Formula; Symmetry; Theory; Magnetic moment [μB/atom]; lab value
CoO; P42/mmc; DFT (LDA); 0.23; -
FeVO3; No. 161; AM05+U; 0.60; FeVO3 (phase not stated): saturation moment per atom 0.03 μB (4.2 K, at 11 kG, weak net moment, vibrating coil magnetometer)